1. CrCdSTe (P3m1): PBEsol volume 21.1 Å³/atom
2. Sr₂CoMoO₆ (Fm3̄m): PBEsol volume 12.0 Å³/atom